1. aqueous cleavage of the In-N bond of In(OH)2(H2O)-NHIn(OH)2(H2O) (a cluster model of InN) by H2O2 (keeping its O-O bond), extra explicit waters: 3, etchant: 1 M, path: new group binds to the metal first: r²SCAN-D4/SMD//B3LYP-D4 (remark: this method missed its lab check; includes the metal's uptake of water; the metal may hold too few waters; forms with a further bridge, which can be much lower, were left out) Gibbs energy of the reactant complex relative to the separated reactants (25 °C) -49.5 kJ/mol, Gibbs energy of the first transition state relative to the separated reactants (In-O forms and H transfer, 25 °C) -12.7 kJ/mol, Gibbs energy of the intermediate relative to the separated reactants (with the bond whole and a new group other than water on the metal, 25 °C) -47.0 kJ/mol, Gibbs energy of the second transition state relative to the separated reactants (In-N breaks, 25 °C) 14.8 kJ/mol, Gibbs energy of the product complex relative to the separated reactants (25 °C) -35.3 kJ/mol
2. HF-assisted hydrolysis of the Ge–Si bond in the SiGe cluster model Ge(SiH3)(OH)2-SiH3 in aqueous solution, with 3 extra water molecules treated explicitly, 1 mol L⁻¹ etchant, direct pathway involving no adduct: ωB97M-V/SMD//B3LYP-D4 (remark: this method missed its lab check) Gibbs energy of the reactant complex relative to the separated reactants (25 °C) 19.6 kJ/mol, Gibbs energy of the transition state relative to the separated reactants (Ge-O forms, Ge-Si breaks and H transfer, 25 °C) 162.3 kJ/mol, Gibbs energy of the product complex relative to the separated reactants (25 °C) -6.5 kJ/mol
3. splitting of the Si–O linkage of Si(NH2)(OH)2-OSiH3 (a molecular model of silicon oxynitride) by a molecule of H3PO4 in aqueous media, with 3 extra explicit water molecules and 1 M etchant, via an associative route: r²SCAN-D4/SMD//B3LYP-D4 (remark: this method missed its lab check) Gibbs energy of the reactant complex relative to the separated reactants (25 °C) -12.9 kJ/mol, Gibbs energy of the first intermediate relative to the separated reactants (adduct, 25 °C) -40.7 kJ/mol, Gibbs energy of the second intermediate relative to the separated reactants (adduct, 25 °C) 13.2 kJ/mol, Gibbs energy of the third transition state relative to the separated reactants (Si-O breaks, 25 °C) 24.5 kJ/mol, Gibbs energy of the product complex relative to the separated reactants (25 °C) 5.2 kJ/mol
4. NH3-assisted hydrolysis of the Ga–P bond in the GaP cluster model Ga(OH)2(H2O)-PH2 in aqueous solution, 3 additional explicit water molecules, 1 M etchant, hydrolysis: LC-ωPBE-D3(BJ)/SMD//B3LYP-D4 (remark: this method missed its lab check; includes the metal's uptake of water; the metal may hold too few waters) Gibbs energy of the reactant complex relative to the separated reactants (25 °C) -24.6 kJ/mol, Gibbs energy of the first transition state relative to the separated reactants (H transfer, 25 °C) 41.9 kJ/mol, Gibbs energy of the intermediate relative to the separated reactants (with the bond whole and no new group other than water on the metal, 25 °C) 0.4 kJ/mol, Gibbs energy of the product complex relative to the separated reactants (25 °C) -28.0 kJ/mol
5. aqueous cleavage of the B-N bond of B(NH2)(OH)-NHB(NH2)2 (a cluster model of boron nitride) by HF2⁻, with 3 extra explicit water molecules and 1 M etchant, via an associative route: ωB97M-V/SMD//B3LYP-D4 (remark: this method missed its lab check) Gibbs energy of the reactant complex relative to the separated reactants (25 °C) 23.8 kJ/mol, Gibbs energy of the first transition state relative to the separated reactants (B-F forms, 25 °C) 52.9 kJ/mol, Gibbs energy of the first intermediate relative to the separated reactants (adduct, 25 °C) 1.5 kJ/mol, Gibbs energy of the second transition state relative to the separated reactants (H transfer, 25 °C) 49.6 kJ/mol, Gibbs energy of the second intermediate relative to the separated reactants (adduct, 25 °C) 47.7 kJ/mol, Gibbs energy of the third intermediate relative to the separated reactants (adduct, 25 °C) 25.7 kJ/mol
6. breaking of the Ge-Si bond in a cluster model of SiGe, GeH(GeH3)2-SiH3, on reaction with OH⁻ in the aqueous phase, with 3 extra water molecules treated explicitly, 1 mol L⁻¹ etchant, direct pathway involving no adduct: r²SCAN-D4/SMD//B3LYP-D4 (remark: this method missed its lab check) Gibbs energy of the reactant complex relative to the separated reactants (25 °C) 32.2 kJ/mol, Gibbs energy of the intermediate relative to the separated reactants (with the bond broken and a new group on the center, 25 °C) 113.4 kJ/mol, Gibbs energy of the second transition state relative to the separated reactants (H transfer, 25 °C) 112.2 kJ/mol, Gibbs energy of the product complex relative to the separated reactants (25 °C) 30.1 kJ/mol
7. H2SO4-promoted Si–N hydrolysis of the silicon nitride model cluster SiF3-NHSiH3 in water, associative mechanism, 3 additional explicit waters, preformed etchant complex at 1 mol/L: LC-ωPBE-D3(BJ)/SMD//B3LYP-D4 (remark: this method missed its lab check) Gibbs energy of the reactant complex relative to the separated reactants (25 °C) 27.0 kJ/mol, Gibbs energy of the first transition state relative to the separated reactants (Si-O forms, 25 °C) 44.7 kJ/mol, Gibbs energy of the first intermediate relative to the separated reactants (adduct, 25 °C) 19.2 kJ/mol, Gibbs energy of the second transition state relative to the separated reactants (H transfer, 25 °C) 21.5 kJ/mol, Gibbs energy of the second intermediate relative to the separated reactants (adduct, 25 °C) 13.6 kJ/mol, Gibbs energy of the third transition state relative to the separated reactants (Si-O forms, 25 °C) 21.2 kJ/mol
8. the aqueous cleavage of the Zr-N bond of Zr(OH)3-NHZr(OH)3 (a cluster model of the oxidised surface of a nitride of Zr) by F⁻, 3 further explicit waters, etchant at 1 mol/L, a path on which the metal first binds the new group: ωB97M-V/C-PCM//B3LYP-D4 (remark: this method missed its lab check; includes the metal's uptake of water; the metal may hold too few waters; forms with a further bridge, which can be much lower, were left out) Gibbs energy of the reactant complex relative to the separated reactants (25 °C) -176.5 kJ/mol, Gibbs energy of the first transition state relative to the separated reactants (Zr-F forms, 25 °C) -175.3 kJ/mol, Gibbs energy of the intermediate relative to the separated reactants (with the bond whole and a new group other than water on the metal, 25 °C) -245.4 kJ/mol, Gibbs energy of the second transition state relative to the separated reactants (Zr-N breaks, 25 °C) -178.6 kJ/mol, Gibbs energy of the product complex relative to the separated reactants (25 °C) -266.9 kJ/mol
9. reaction of Si(NH2)3–NHSi(CH3)3 (model compound for SiCN) with HF and the H3O⁺ ion that cleaves the Si–N linkage in water, associative mechanism, 3 additional explicit waters, preformed etchant complex at 1 mol/L: ωB97M-V/C-PCM//B3LYP-D4 (remark: this method missed its lab check) Gibbs energy of the reactant complex relative to the separated reactants (25 °C) -52.0 kJ/mol, Gibbs energy of the first transition state relative to the separated reactants (Si-F forms, 25 °C) -30.0 kJ/mol, Gibbs energy of the first intermediate relative to the separated reactants (adduct, 25 °C) -117.2 kJ/mol, Gibbs energy of the second transition state relative to the separated reactants (Si-O forms, 25 °C) -68.2 kJ/mol, Gibbs energy of the second intermediate relative to the separated reactants (adduct, 25 °C) -95.9 kJ/mol, Gibbs energy of the third transition state relative to the separated reactants (2 H transfers, 25 °C) -71.9 kJ/mol
10. the aqueous cleavage of the Si-Si bond of Si(SiH3)F2-SiH3 (a cluster model of silicon) by HF, 3 further explicit waters, etchant at 1 mol/L, associative path: ωB97M-V/SMD//B3LYP-D4 (remark: this method missed its lab check) Gibbs energy of the reactant complex relative to the separated reactants (25 °C) 20.6 kJ/mol, Gibbs energy of the first transition state relative to the separated reactants (Si-F forms and H transfer, 25 °C) 22.6 kJ/mol, Gibbs energy of the intermediate relative to the separated reactants (adduct, 25 °C) 15.9 kJ/mol, Gibbs energy of the second transition state relative to the separated reactants (Si-Si breaks and 2 H transfers, 25 °C) 69.7 kJ/mol, Gibbs energy of the product complex relative to the separated reactants (25 °C) -98.4 kJ/mol
11. aqueous cleavage of the Si-H bond of Si-H on the dimer of a nine-atom cage cut from Si(100) and capped with H (a cluster model of silicon) by F⁻, with 3 extra explicit water molecules and 1 M etchant, via an associative route: ωB97M-V/SMD//B3LYP-D4 (remark: this method missed its lab check) Gibbs energy of the reactant complex relative to the separated reactants (25 °C) 30.8 kJ/mol, Gibbs energy of the first transition state relative to the separated reactants (Si-O forms and 2 H transfers, 25 °C) 104.1 kJ/mol, Gibbs energy of the first intermediate relative to the separated reactants (adduct, 25 °C) 97.2 kJ/mol, Gibbs energy of the second transition state relative to the separated reactants (Si-F forms, Si-O breaks and 3 H transfers, 25 °C) 146.6 kJ/mol, Gibbs energy of the second intermediate relative to the separated reactants (adduct, 25 °C) 47.9 kJ/mol, Gibbs energy of the third transition state relative to the separated reactants (Si-H breaks and H transfer, 25 °C) 138.2 kJ/mol
12. aqueous Si-O scission with HCl as the etching species (SiF3-OSiH3 cluster for SiO2), associative mechanism, 3 additional explicit waters, preformed etchant complex at 1 mol/L: ωB97M-V/SMD//B3LYP-D4 (remark: this method missed its lab check) Gibbs energy of the reactant complex relative to the separated reactants (25 °C) 21.8 kJ/mol, Gibbs energy of the first transition state relative to the separated reactants (Si-O forms, 25 °C) 40.4 kJ/mol, Gibbs energy of the first intermediate relative to the separated reactants (adduct, 25 °C) 32.2 kJ/mol, Gibbs energy of the second transition state relative to the separated reactants (H transfer, 25 °C) 62.8 kJ/mol, Gibbs energy of the second intermediate relative to the separated reactants (adduct, 25 °C) 39.7 kJ/mol, Gibbs energy of the third transition state relative to the separated reactants (Si-Cl forms and 2 H transfers, 25 °C) 65.4 kJ/mol
13. aqueous cleavage of the Si-N bond of Si(OPO(OH)2)(OH)2-NHSiH3 (a cluster model of nitride in phosphoric acid) by OH⁻, with 3 extra explicit water molecules and 1 M etchant, via an associative route: ωB97M-V/C-PCM//B3LYP-D4 (remark: this method missed its lab check) Gibbs energy of the reactant complex relative to the separated reactants (25 °C) -97.0 kJ/mol, Gibbs energy of the first transition state relative to the separated reactants (Si-O forms and H transfer, 25 °C) -24.0 kJ/mol, Gibbs energy of the intermediate relative to the separated reactants (adduct, 25 °C) -89.2 kJ/mol, Gibbs energy of the second transition state relative to the separated reactants (Si-N breaks, 25 °C) -79.8 kJ/mol, Gibbs energy of the product complex relative to the separated reactants (25 °C) -117.0 kJ/mol
14. breaking of the Ga-As bond in a cluster model of GaAs, Ga(OH)2(H2O)-AsH2, on reaction with HF2⁻ in the aqueous phase, extra explicit waters: 3, etchant: 1 M, path: new group binds to the metal first: LC-ωPBE-D3(BJ)/SMD//B3LYP-D4 (remark: this method missed its lab check; includes the metal's uptake of water; the metal may hold too few waters) Gibbs energy of the reactant complex relative to the separated reactants (25 °C) -2.7 kJ/mol, Gibbs energy of the first transition state relative to the separated reactants (Ga-F forms, 25 °C) 29.5 kJ/mol, Gibbs energy of the first intermediate relative to the separated reactants (with the bond whole and a new group other than water on the metal, 25 °C) -8.7 kJ/mol, Gibbs energy of the second transition state relative to the separated reactants (H transfer, 25 °C) 33.9 kJ/mol, Gibbs energy of the second intermediate relative to the separated reactants (with the bond whole and a new group other than water on the metal, 25 °C) 22.3 kJ/mol, Gibbs energy of the product complex relative to the separated reactants (25 °C) -24.1 kJ/mol
15. water-induced Ge–Si bond scission in aqueous GeH2(OH)-SiH3 (a molecular model of SiGe), pure water, 3 explicit water molecules added, direct reaction, no adduct formed: r²SCAN-D4/SMD//B3LYP-D4 (remark: this method missed its lab check) Gibbs energy of the reactant complex relative to the separated reactants (25 °C) 8.7 kJ/mol, Gibbs energy of the first transition state relative to the separated reactants (Ge-O forms, Ge-Si breaks and H transfer, 25 °C) 160.2 kJ/mol, Gibbs energy of the intermediate relative to the separated reactants (with the bond broken and a new group on the center, 25 °C) 138.6 kJ/mol, Gibbs energy of the product complex relative to the separated reactants (25 °C) -5.9 kJ/mol
16. the aqueous oxidation of the Si-Si bond of SiH(OH)-SiH2 in the ring SiH(OH)(SiH2)3 (a cluster model of amorphous silicon) by HO2⁻, 3 further explicit waters, etchant at 1 mol/L, multistep oxidation: ωB97M-V/C-PCM//B3LYP-D4 (remark: this method missed its lab check) Gibbs energy of the reactant complex relative to the separated reactants (25 °C) -17.9 kJ/mol, Gibbs energy of the first transition state relative to the separated reactants (Si-O forms, 25 °C) 5.7 kJ/mol, Gibbs energy of the intermediate relative to the separated reactants (adduct, 25 °C) -26.4 kJ/mol, Gibbs energy of the second transition state relative to the separated reactants (Si-O forms, Si-Si breaks, O-O breaks and H transfer, 25 °C) -13.5 kJ/mol, Gibbs energy of the product complex relative to the separated reactants (25 °C) -579.2 kJ/mol
17. water-induced Si–Ge bond scission in aqueous SiH2(OH)-GeH3 (a molecular model of SiGe), in neat water with 3 additional explicit waters, associative route: LC-ωPBE-D3(BJ)/SMD//B3LYP-D4 (remark: this method missed its lab check) Gibbs energy of the reactant complex relative to the separated reactants (25 °C) 15.2 kJ/mol, Gibbs energy of the first intermediate relative to the separated reactants (adduct, 25 °C) 101.0 kJ/mol, Gibbs energy of the second intermediate relative to the separated reactants (with the bond broken and a new group on the center, 25 °C) 71.0 kJ/mol, Gibbs energy of the third transition state relative to the separated reactants (2 H transfers, 25 °C) 75.4 kJ/mol, Gibbs energy of the product complex relative to the separated reactants (25 °C) -69.0 kJ/mol
18. Si–O scission (cluster: Si(OSiH3)(CH3)2-OSiH3, model for: low-k OSG, etchant: HF, solvent: water), with 3 extra explicit water molecules and 1 M etchant, via an associative route: ωB97M-V/C-PCM//B3LYP-D4 (remark: this method missed its lab check) Gibbs energy of the reactant complex relative to the separated reactants (25 °C) 32.7 kJ/mol, Gibbs energy of the first transition state relative to the separated reactants (Si-F forms and 2 H transfers, 25 °C) 97.4 kJ/mol, Gibbs energy of the intermediate relative to the separated reactants (adduct, 25 °C) 90.9 kJ/mol, Gibbs energy of the second transition state relative to the separated reactants (Si-O breaks and 2 H transfers, 25 °C) 101.1 kJ/mol, Gibbs energy of the product complex relative to the separated reactants (25 °C) 30.1 kJ/mol
19. aqueous-phase acidic hydrolysis of the silicon–nitrogen bond by H3O⁺ in silicon nitride modeled as the Si(NH2)2F-NHSiH3 cluster, with 3 extra explicit water molecules and 1 M etchant, via an associative route: ωB97M-V/SMD//B3LYP-D4 (remark: this method missed its lab check) Gibbs energy of the reactant complex relative to the separated reactants (25 °C) -2.4 kJ/mol, Gibbs energy of the first transition state relative to the separated reactants (Si-O forms, 25 °C) 12.1 kJ/mol, Gibbs energy of the first intermediate relative to the separated reactants (adduct, 25 °C) -10.6 kJ/mol, Gibbs energy of the second transition state relative to the separated reactants (H transfer, 25 °C) -9.0 kJ/mol, Gibbs energy of the second intermediate relative to the separated reactants (adduct, 25 °C) -14.9 kJ/mol, Gibbs energy of the third intermediate relative to the separated reactants (adduct, 25 °C) -62.4 kJ/mol
20. aqueous reaction SiF3-NHSiH3 + F⁻ (Si–N cleavage, SiN_x cluster model), no further explicit waters, etchant at 1 mol/L, associative path: r²SCAN-D4/SMD//B3LYP-D4 (remark: this method missed its lab check; with so few waters the separated reactants lie too high, so the etchant seems too reactive) Gibbs energy of the reactant complex relative to the separated reactants (25 °C) -32.5 kJ/mol, Gibbs energy of the first transition state relative to the separated reactants (Si-F forms, 25 °C) -16.2 kJ/mol, Gibbs energy of the intermediate relative to the separated reactants (adduct, 25 °C) -121.6 kJ/mol, Gibbs energy of the product complex relative to the separated reactants (25 °C) 90.7 kJ/mol
21. neutral Si–N hydrolysis of Si(NH2)3-NHSiH3 (Si3N4 cluster model) in water, in neat water with 3 additional explicit waters, associative route: PBE0-D3(BJ)/SMD//B3LYP-D4 (remark: this method missed its lab check) Gibbs energy of the reactant complex relative to the separated reactants (25 °C) 4.3 kJ/mol, Gibbs energy of the first transition state relative to the separated reactants (Si-O forms, 25 °C) 71.1 kJ/mol, Gibbs energy of the first intermediate relative to the separated reactants (adduct, 25 °C) -9.2 kJ/mol, Gibbs energy of the second transition state relative to the separated reactants (H transfer, 25 °C) 29.0 kJ/mol, Gibbs energy of the second intermediate relative to the separated reactants (adduct, 25 °C) 24.8 kJ/mol, Gibbs energy of the third intermediate relative to the separated reactants (adduct, 25 °C) 10.1 kJ/mol
22. the aqueous cleavage of the Sn-O bond of Sn(OH)3-OSn(OH)3 (a cluster model of SnO2) by HF, 3 further explicit waters, etchant at 1 mol/L, a path on which the metal first binds the new group: ωB97M-V/SMD//B3LYP-D4 (remark: this method missed its lab check; includes the metal's uptake of water; the metal may hold too few waters; forms with a further bridge, which can be much lower, were left out) Gibbs energy of the reactant complex relative to the separated reactants (25 °C) -74.2 kJ/mol, Gibbs energy of the first transition state relative to the separated reactants (Sn-F forms and 2 H transfers, 25 °C) -57.3 kJ/mol, Gibbs energy of the intermediate relative to the separated reactants (with the bond whole and a new group other than water on the metal, 25 °C) -115.9 kJ/mol, Gibbs energy of the second transition state relative to the separated reactants (Sn-O breaks, 25 °C) -67.0 kJ/mol, Gibbs energy of the product complex relative to the separated reactants (25 °C) -85.3 kJ/mol
23. the aqueous cleavage of the Zn-O bond of Zn(OH)(H2O)2-OZn(OH)(H2O)2 (a cluster model of an oxide of In, Ga, Zn or Sn, such as IGZO or ITO) by HF with H3O⁺, 3 further explicit waters, etchant at 1 mol/L, its parts already together, a path on which the metal first binds the new group: PBE0-D3(BJ)/SMD//B3LYP-D4 (remark: this method missed its lab check; includes the metal's uptake of water; the metal may hold too few waters; forms with a further bridge, which can be much lower, were left out) Gibbs energy of the reactant complex relative to the separated reactants (25 °C) -101.6 kJ/mol, Gibbs energy of the first transition state relative to the separated reactants (Zn-F forms, 25 °C) -88.9 kJ/mol, Gibbs energy of the intermediate relative to the separated reactants (with the bond whole and a new group other than water on the metal, 25 °C) -100.0 kJ/mol, Gibbs energy of the second transition state relative to the separated reactants (Zn-O breaks, 25 °C) -71.4 kJ/mol, Gibbs energy of the product complex relative to the separated reactants (25 °C) -89.0 kJ/mol
24. reaction of H3O⁺(aq) with the low-k SiOCH model cluster Si(OH)3-CH3 that hydrolyzes the Si–C bond, microsolvated by 3 additional H2O, c(etchant) = 1 mol/L, dissociative path: r²SCAN-D4/SMD//B3LYP-D4 (remark: this method missed its lab check; probably too high, as the hydronium must stay beside the bond) Gibbs energy of the reactant complex relative to the separated reactants (25 °C) 19.4 kJ/mol, Gibbs energy of the first transition state relative to the separated reactants (Si-C breaks and H transfer, 25 °C) 159.2 kJ/mol, Gibbs energy of the intermediate relative to the separated reactants (with the bond broken and nothing in its place, 25 °C) 120.7 kJ/mol, Gibbs energy of the product complex relative to the separated reactants (25 °C) -52.4 kJ/mol